A (001) slab of Ag2K2GeSe4 (Fddd) (slab thickness = 10.7 Å) was studied in MACE-MPA-0 (machine-learned potential), where its surface energy equals 0.17 J/m².

Within HSE06, Mo substituting for Nb in Cs5Nb2S4Cl9 (Immm) (1 in 4) is found to have a lattice constant a of 7.406 Å, a lattice constant b of 10.57 Å, a lattice constant c of 16.45 Å, a mean distance from the doped site to its 9 nearest neighbours of 2.562 Å and a change in volume per atom of -0.319 %.

The Sr_K defect (9-fold site) in Ruddlesden-Popper Ni2K3F7 (1 of 6 replaced) was studied in AM05 (remark: not the ground state), where its net spin moment of the cell equals 7 μB and its largest spin moment on one atom equals 1.552 μB.

Within r²SCAN, Zr2HfO (C2) is found to have a volume of 17.6 Å³ per atom.

Within HSE06, the (0001) surface of Ag3ZnIn3 (P63/mmc) (8.9 Å film) is found to have a calculated band gap of 0.00 eV.

Within r²SCAN, the (11-20) surface of W2RuIr4Cu (P3m1) (4.1 Å film) is found to have a density of states within about 0.2 eV of the Fermi level of 1.248 states/eV per atom.

Within PBEsol, a film with its surfaces parallel to the (10-10) planes of YLi3As2 (thickness t ≈ 11 Å (ordered-cell indices), In substitution at the outermost Li sites) is found to have a density of states within about 0.2 eV of the Fermi level of 0.276 states/eV per atom.

Within PBEsol, EuCaPBr (P2/m) is found to have a volume of 26.5 Å³ per atom.

A (110) slab of AuNb8 (I4/mmm) (slab thickness = 6.8 Å) was studied in r2SCAN+SOC, where its density of states within about 0.2 eV of the Fermi level equals 1.211 states/eV per atom.

Within r²SCAN, Pd2CoCuO4 (P2/m) (remark: doubtful: the reference from which the result counts may be unsound) is found to have an energy of mixing from PdCoO2 and PdCuO2 in the R-3m structure of -18.80 meV/atom.

A sheet of Hf2SSe3 (P2/m) (2 layers) was studied in r²SCAN, where its mean electron mass equals 0.37 electron masses.

Within PBEsol, the (110) surface of K2NaZnF6 (Fm-3m) (5.9 Å film) is found to have a surface energy of 0.40 J/m².